LaRhF7 in P21/c was studied in r2SCAN meta-GGA, where its stiffness matrix element C46 equals -19.8 GPa.

Within r2SCAN meta-GGA, CuZnSi4O10 in P4/ncc is found to have an electron eff. mass (ab plane) of 21 m_0.

Within r2SCAN meta-GGA, the cadmium manganese sulfide CdMnS2 in P3m1 is found to have a mean net atomic charge of Cd from Bader analysis of 0.93 e, a mean net atomic charge of Mn from Bader analysis of 1.24 e and a mean net atomic charge of S from Bader analysis of -1.09 e.

La8RhIr3Au3 in R-3m was studied in r2SCAN meta-GGA, where its zz component of the Rh electric-field-gradient tensor in its principal axis system equals -2.20 ×10²¹ V/m² and its quadrupole asymmetry parameter for rhodium equals 0.00.